First-principles data

We ran rev-vdW-DF2 on SiBr3N(CH3)2 adsorbed on Si/Ti-terminated C54-TiSi2(131) (axes a < b < c) (remark: some starts fell apart, so it may be short-lived) and found that its d_min(Br–Ti), adsorbate Br to surface Ti is 2.75 Å, its C–N bond length in the adsorbate is 1.47 Å, its N–Si bond length in the adsorbate is 1.69 Å and its r_max(Si–Br), adsorbate-internal bonds is 2.30 Å.